DFT results

Q: What does r2SCAN give for Ca4IrO6 (R-3c)?
A: The compression modulus is 121 GPa.